Computed values

tin molybdenum telluride (Sn2MoTe5) in P3, No. 143 | r²SCAN+rVV10 | volume 30.0 Å³ per atom
AlPO4 in P-43m | DFT-HSE06 | computed energy gap 6.93 eV; vs measured: AlPO4 (phase not stated): optical gap 8.1 eV
LiSi2N3 in Imm2, No. 44 | DFT-r2SCAN | shear modulus G 125 GPa | Young's modulus 300 GPa
CrSe in P4/nmm | DFT-HSE06 | computed energy gap 0.96 eV